Computed values

orthorhombic GaAg3Ba (Imma, #74) by r2SCAN -> avg. Bader charge (Ba) 1.32 e, avg. Bader charge (Ag) -0.44 e, avg. Bader charge (Ga) -0.01 e
monoclinic Ag2Y2Se3S (Cm, #8) by r2SCAN -> avg. Bader charge (Ag) 0.29 e, avg. Bader charge (Y) 2.00 e, avg. Bader charge (Se) -1.12 e, avg. Bader charge (S) -1.22 e
monoclinic AuRh3Ge4 (Pm, #6) by r2SCAN -> avg. Bader charge (Rh) -0.41 e, avg. Bader charge (Au) -0.52 e, avg. Bader charge (Ge) 0.44 e
tetragonal EuLaTe4 (P4mm, #99) by r2SCAN+rVV10 -> avg. Bader charge (La) 1.69 e, avg. Bader charge (Eu) 1.49 e, avg. Bader charge (Te) -0.79 e
tetragonal In3NiLa (I4mm, #107) by r2SCAN -> avg. Bader charge (La) 1.46 e, avg. Bader charge (Ni) -0.67 e, avg. Bader charge (In) -0.26 e
triclinic VFrS3 (P-1, #2) by r2SCAN+rVV10 -> avg. Bader charge (Fr) 0.84 e, avg. Bader charge (V) 1.57 e, avg. Bader charge (S) -0.80 e
monoclinic Mo2Y4Si3C3 (C2/c, #15) by r2SCAN -> avg. Bader charge (Y) 1.67 e, avg. Bader charge (Mo) 0.93 e, avg. Bader charge (Si) -1.03 e, avg. Bader charge (C) -1.81 e
cubic Zn6Ca12Sr (Im-3, #204) by r2SCAN -> avg. Bader charge (Sr) -2.90 e, avg. Bader charge (Ca) 1.13 e, avg. Bader charge (Zn) -1.78 e